formula & space group & system & method & remark & result \\
\hline
BaLaFe$_{2}$O$_{6}$ & Fm-3m, #225 & AFM, alternating (111) planes & optB88-vdW & - & DOS near E$_{F}$ (about ±0.2 eV) 0.295 states/eV per atom; maximum atom-resolved spin moment 3.154 μ_B \\
Ag$_{5}$NiSn$_{2}$ & Pmm2, #25 & - & DFT (LDA) & - & DOS near E$_{F}$ (about ±0.2 eV) 0.330 states/eV per atom \\
hexagonal BaVSe$_{3}$ & P6$_{3}$/mmc, #194 & (0001) biaxial strain, ε$_{∥}$ = +2%, ε$_{⊥}$ = 0 & DFT-PBE & - & DOS near E$_{F}$ (about ±0.2 eV) 0.794 states/eV per atom; spin polarisation near the Fermi level 73.96 %; energy difference ΔE with respect to the unstrained lattice 5.301 meV per atom; avg. in-plane stress (+ = tension) 1.672 GPa \\
HfNbCr2Mo4 & P4/mmm & - & optB88-vdW & doubtful: the average over energy may be far from the value at the Fermi level itself, and can even change the other way & DOS near E$_{F}$ (about ±0.2 eV) 0.713 states/eV per atom \\
MgPt & P2$_{1}$3, #198 & -0.5% equibiaxial strain in (001) & SCAN & - & DOS near E$_{F}$ (about ±0.2 eV) 0.387 states/eV per atom \\
PbSb & P-6m2 & - & DFT (LDA) & - & DOS near E$_{F}$ (about ±0.2 eV) 0.531 states/eV per atom; average Fermi velocity 11.72 10⁵ m/s \\
La$_{2}$AuCoSb$_{4}$ & P-4m2, #115 & - & DFT (LDA) & - & DOS near E$_{F}$ (about ±0.2 eV) 0.716 states/eV per atom; spin polarisation near the Fermi level -42.24 %; maximum atom-resolved spin moment 1.273 μ_B \\
NbSi4C5 & Imm2 & at 4 GPa & DFT-PBEsol & - & DOS near E$_{F}$ (about ±0.2 eV) 0.208 states/eV per atom \\
MnPtAs & P42/mmc & - & rev-vdW-DF2 & - & DOS near E$_{F}$ (about ±0.2 eV) 0.457 states/eV per atom; spin polarisation near the Fermi level -11.19 %; maximum atom-resolved spin moment 3.914 μ_B \\
V4CrN5 & I4/m & on the lattice of Ti4CrN5 & DFT (LDA) & - & DOS near E$_{F}$ (about ±0.2 eV) 0.911 states/eV per atom; spin polarisation near the Fermi level 19.91 %; maximum atom-resolved spin moment 2.360 μ_B \\
In$_{4}$GaAs$_{2}$Bi$_{3}$ & I-4m2, #119 & - & DFT-PBE & doubtful & DOS near E$_{F}$ (about ±0.2 eV) 0.131 states/eV per atom \\
Ba2FeNbO6 & P4/mmm & +3% biaxial strain in the (001) plane & DFT-PBE & - & DOS near E$_{F}$ (about ±0.2 eV) 0.248 states/eV per atom; spin polarisation near the Fermi level -42.81 %; maximum atom-resolved spin moment 3.637 μ_B; energy difference ΔE with respect to the unstrained lattice 18.57 meV per atom; avg. in-plane stress (+ = tension) 7.041 GPa \\
Sc$_{4}$Ru$_{2}$InAl & Pmmm, #47 & - & DFT-PBEsol & - & DOS near E$_{F}$ (about ±0.2 eV) 0.371 states/eV per atom \\
PdPtNi$_{2}$O$_{4}$ & C2/m, #12 & (100) biaxial strain, ε$_{∥}$ = +2.4%, ε$_{⊥}$ = 0 & DFT (LDA) & - & DOS near E$_{F}$ (about ±0.2 eV) 0.692 states/eV per atom; avg. in-plane stress (+ = tension) 9.992 GPa \\
HfTiN & Pmn2$_{1}$, #31 & ε_[010] = -0.8%, uniaxial & DFT (LDA) & - & DOS near E$_{F}$ (about ±0.2 eV) 0.476 states/eV per atom \\
TiNbRuAl & F-43m, #216 & - & DFT-PBEsol & - & DOS near E$_{F}$ (about ±0.2 eV) 1.295 states/eV per atom; average Fermi velocity 2.488 10⁵ m/s \\